Computed values

According to DFT (r2SCAN), the (311) face of Gd₂ZnO₄ (C2/m) (outermost layer a half-occupied layer of Gd₂ZnO, subsurface a half-occupied layer of O, a half-occupied layer of O, a half-occupied layer of Gd₂ZnO and Gd₂ZnO, from the bulk band edges) has an ionization energy of 5.2 eV.
At the hybrid DFT (HSE06) level, the (001) face of Ba₃Ga₂N₄ (Pnna) (outermost layer 3 Ba, subsurface 2 N, from the bulk band edges) shows an ionization energy of 2.4 eV.
At the hybrid DFT (HSE06) level, the (0001) face of Sr₃Nb₂O₈ (R3̄m) (outermost layer Sr, subsurface 3 O, from the bulk band edges) shows an ionization energy of 5.2 eV.
According to hybrid DFT (HSE06), the (011̄2) face of α-AlAsO₄ (outermost layer O, subsurface O, from the bulk band edges) has an ionization energy of 9.4 eV.
According to r2SCAN+U, the (001) surface of BaMoOF4 (Pbcm) (ending in half a plane of O over F, from the bulk band edges) has an ionization energy of 5.9 eV.
At the DFT (r2SCAN) level, the (001) face of La₂Zn₂SbAsO₂ (P4mm) (outermost layer a half-occupied layer of Sb, subsurface 2 Zn, from the bulk band edges) shows an ionization energy of 5.2 eV.
At the hybrid DFT (HSE06) level, the (010) face of Y₄N₂Te₂Se (C2/m) (outermost layer Y₄N₂Te₂Se, subsurface Y₄N₂Te₂Se, from the bulk band edges) shows an ionization energy of 4.1 eV.
At the DFT (r2SCAN) level, the (112) face of ZnSO₄ (Cmcm) (outermost layer O, subsurface O, from the bulk band edges) shows an ionization energy of 8.4 eV.